DFT results

hybrid DFT (HSE06) run on Ge2 Se1 Te1(010) surface in Cm, #8, 6.1 Å film finished: mean nearest-neighbour (NN) spacing = 2.541 Å, geometric slab thickness excluding atomic radii = 4.124 Å, shortest nearest-neighbor distance = 2.315 Å